Formula; Symmetry; System; Theory; DOS within ~0.2 eV of EF [states/eV per atom]
SrAg2Zn; R-3m; (11-20) surface, 9.1 Å film; WC; 0.385
Ti6Bi2P; -; (10-10)-oriented film, about 12 Å thick, orientation given in the ordered crystal's axes, with tantalum in place of the outermost titanium; LDA; 0.804